{"compound": "calcite-type CrBO₃", "method": "r2SCAN+U", "magnetization M [μ_B/atom]": 0.60}